Simulation summary

Compound & Symmetry & Case & Functional & Result \\
\hline
KMgCuS2 & P2/c & - & GGA-PBEsol & a 7.082 Å; cell parameter along the b axis 5.281 Å; lattice parameter c 6.413 Å; density ρ 2.763 g/cc; mean nearest-neighbor separation 2.419 Å; β angle of the conventional unit cell 106.8 deg \\
Ti2RuSi2 & P4/mbm & -2.4% uniaxial strain along [100] & HLE17 & DOS within ~0.2 eV of E_F 0.625 states/eV per atom \\
rhombohedral Zn4CdMg2O7 & R3m, No. 160 & - & r²SCAN & atomic volume 12.4 Å3/atom \\
orthorhombic In2AlCu3Y3 & Ama2, No. 40 & - & r²SCAN & atomic volume 20.3 Å3/atom \\